According to r2SCAN+SOC, the (10-10) surface of Ta2RuN3 (space group P-62m) (17.7 Å film) has an average DOS within approximately ±0.2 eV of the Fermi level of 0.503 states/eV per atom.

At the MS1 level, a (100) film of Sc2PdSi2 (about 13 Å thick (on the ordered crystal's own axes), with Lu for the outermost Sc) shows an average DOS within approximately ±0.2 eV of the Fermi level of 0.538 states/eV per atom.